Simulation summary

PBEsol predicts that orthorhombic BiF2Cl in #63 has a formation enthalpy of -1.95 eV per atom.
rMS-RPBEl gives ZrBi in P4/nmm (remark: doubtful: it includes the strain energy of another functional's geometry) a formation enthalpy of -0.42 eV per atom.
PET-OMat-S (machine-learned potential) predicts that orthorhombic silver thioarsenate in #31 has a formation enthalpy of -0.09 eV per atom.
MACE-MPA-0 (machine-learned potential) predicts that Y4Ag4TeSe7 in P3m1 has a formation enthalpy of -1.17 eV per atom.